| formula | case | theory | remark | d(O_ads–Hf_surf), shortest [angstrom] | net molecular charge in the adsorbed state (Bader partitioning) [e] |
|---|---|---|---|---|---|
| amorphous HfO2 bearing 6.7 fluorine atoms per square nanometer | tricarbonyl(trimethylenemethane)ruthenium adsorbed, in-plane cell area 1.19 nm² | r2SCAN+rVV10 | one patch of a glass that a learned potential made; the slab has a lower form | 2.44 | 0.04 |